DFT results

When a (100) slab of BaLiTeF (space group P4/nmm) (8.9-Å-thick slab) is calculated with PBE0@PBE, the theoretical Eg (direct) is 3.382 eV. When a (100) slab of theta-Al2Cu (12.1-Å-thick slab) is calculated with PBEsol+D3(BJ) (remark: doubtful), the near-Fermi-level density of states (DOS, window half-width ≈ 0.2 eV) is 0.365 states/eV per atom.